Simulation summary

Formula & Symmetry & System & Method & Remark & Result \\
\hline
Ti2PdIn & P4/mmm & - & DFT (r2SCAN) & - & length of lattice vector a 3.982 Å; unit-cell parameter c 4.283 Å \\
Ti$_{3}$CuAl$_{2}$(001) & P2/m, #10 & 13.7 Å film & EAM (force field) & - & surface energy per unit area 1.25 J m⁻² \\
HfSn$_{3}$S$_{4}$Se$_{4}$ & P3m1, #156 & $\mathrm{Vac_{Se}}^{0}$ (site 1 of 4), 36-atom cell, from the pure elements & HSE06+D3(BJ) & doubtful: it includes the strain energy of another functional's geometry & formation energy E$_{f}$ 1.72 eV \\
Hf$_{3}$ZrMn$_{4}$Rh$_{4}$Ge$_{4}$ & P$\bar{4}$3m, #215 & - & DFT (r2SCAN) & - & enthalpy of formation -0.43 eV/atom \\